{"compound": "K3HTe", "space_group": "Pm-3m, no. 221", "method": "DFT (r2SCAN)", "atomic volume [Å³ per atom]": 30.4}
{"compound": "Al3Cs3OSe5(010) surface", "space_group": "P-1, no. 2", "method": "DFT (r2SCAN)", "remark": "perhaps lowered by a distortion", "surface formation energy [J/m2]": 0.13}